Calculated properties

[DFT-PBEsol] TaPt4Se7Te3 (space group P3m1), Br substituting for Se (site 5 of 7), 1 in 21: density of states within about 0.4 eV of the Fermi level = 0.405 states/eV per atom
[r²SCAN+rVV10] tetragonal Al₃Mn (space group P4₂/mnm), (100) surface plane, thickness t = 15.5 Å (remark: doubtful: it includes the strain energy of another functional's geometry): surface energy = 1.78 J/m²
[HISS] monoclinic Sn₃AgNi₃ (space group Cm), (010) surface plane, thickness t = 6.1 Å: work function = 4.52 eV
[DFT-r2SCAN] In3P2As (space group P63mc), (10-10) surface, 7.3 Å film: electron affinity = 3.93 eV
[r²SCAN+SOC] monoclinic Ga₃Nb₄Ta (space group C2/c), neutral tantalum vacancy, supercell size: 32 atoms, reference: pure elements (remark: doubtful: it includes the strain energy of another functional's geometry): formation energy = 2.45 eV
[HSE12s] monoclinic Ga₄InAs₅ (space group Cm), (010) surface plane, thickness t = 6.1 Å: ionization potential = 5.47 eV
[SG4] orthorhombic BiAuCa (space group Cmc2₁), neutral calcium vacancy, 24 atoms/cell (remark: doubtful: the average over energy may be far from the value at the Fermi level itself, and can even change the other way): density of states within about 0.4 eV of the Fermi level = 0.249 states/eV per atom
[DFT-r2SCAN] monoclinic Cd₅STe₄ (space group Cm), neutral tellurium antisite on the cadmium site (site 3 of 5), supercell size: 30 atoms, reference: pure elements: formation energy = 2.51 eV
[DFT-r2SCAN] cubic Mn₂CuSe₄ (space group Fd3̄m), neutral manganese antisite on the copper site, supercell size: 28 atoms, reference: pure elements: formation energy = -0.91 eV
[DFT-r2SCAN] YPd7 (space group Fm-3m), neutral Y vacancy, 32-atom cell (remark: doubtful): density of states within about 0.4 eV of the Fermi level = 1.133 states/eV per atom
[r²SCAN+SOC] tetragonal RhNb₂ (space group I4/mcm), (100) surface plane, thickness t = 12.4 Å: surface energy = 2.51 J/m²
[r²SCAN+D3(BJ)-ATM] In2Al2AsSb3 (space group Pm), Cd substituting for In (next to 4 Sb), 1 in 8: theoretical gap between filled and empty levels = 0.000 eV